Simulation summary

| crystal | case | method | remark | transition-state energy above the adsorbed reactants [eV] | transition state energy E$_{TS}$ referenced to the non-interacting reactants [eV] | reverse barrier height measured from the adsorbed product state [eV] | maximum rise in energy from any state to a later one on the full reaction and desorption profile [eV] |
|---|---|---|---|---|---|---|---|
| SiO$_{2}$(101) (α-cristobalite, 4.9 single silanols/nm²) | reaction O-SnBr3* + H2O → O-SnBr2(OH)* + HBr (co-reactant's ligand exchange; following O-H* + SnBr4 → O-SnBr3* + HBr; the grafted Sn is bonded to one O of the surface), 1.63 nm² cell | HSE06-D3(BJ)//r²SCAN+rVV10 with a CCSD(T) cluster correction | r2SCAN+rVV10 missed its lab check on barriers | 1.26 | 0.39 | 0.22 | 1.44 |